First-principles data

Q: What does r2SCAN give for a (112̄0)-oriented surface of SrNiTeO₆ (P312) (10.0-Å-thick slab) (remark: doubtful: the cells may be in different spin or electronic states, so their differences needn't come from the stated change)?
A: The electron affinity is 5.9 eV.